[RPBE//r2SCAN+rVV10] TiN(111), with a full layer of O in the places of the next N, after adsorbing 19.4 F per nm², reaction F(g) → F(surface), 0.93 nm² cell (remark: not checked against measurements; a rebuilt layer, which a real surface needn't reach): mean reaction energy (from zero up to this coverage) = -4.21 eV